Computed values

Formula; Case; Functional; Remark; Activation energy (E_a) relative to the adsorbed reactant state [eV]
C2H5* dissociation into CH3* and CH2* on Mo(321); -; RPBE//rev-vdW-DF2; -; 1.49
reaction CF3C(O)2CHC(CF3)O* → hfac* + O* on Ir(111); hfac: hexafluoroacetylacetonate; RPBE//rev-vdW-DF2; -; 0.98
SiCl2CH3(a) → CH3(a) + SiCl2(a) on the Si-terminated (111) surface of TiSi2 with the C54 structure; -; r2SCAN+rVV10//rev-vdW-DF2; the same calculation in rev-vdW-DF2 missed its lab check; 0.88
the reaction CCCCC* → CCCC* + C* on Ru(0001); -; optB88-vdW//rev-vdW-DF2; the same calculation in rev-vdW-DF2 missed its lab check; 1.05